{"formula": "Ca4Au2Ge", "sg": "R-3m", "case": "(0001) surface, 16.5 Å film", "xc": "PBEsol", "remark": "doubtful", "electronic DOS in a window of about ±0.2 eV centered on the Fermi energy [states/eV per atom]": 0.391}
{"formula": "IrNi₃B₂", "sg": "C2/m", "case": "(100) surface plane, 11.3 Å thick", "xc": "r2SCAN+rVV10", "electronic DOS in a window of about ±0.2 eV centered on the Fermi energy [states/eV per atom]": 0.479}
{"formula": "Nb₄SiBi₂", "case": "film, in (100) orientation,, thickness ≈ 10 Å, indices referred to the ordered cell", "xc": "HSE03", "electronic DOS in a window of about ±0.2 eV centered on the Fermi energy [states/eV per atom]": 0.598}
{"formula": "LaYCu₂Si₂", "sg": "P-3m1", "case": "(11-20) surface plane, 8.3 Å thick", "xc": "AM05", "remark": "doubtful: the cells may differ in a second way, such as a distortion that only some of them made, so their differences needn't come from the stated change", "electronic DOS in a window of about ±0.2 eV centered on the Fermi energy [states/eV per atom]": 0.422}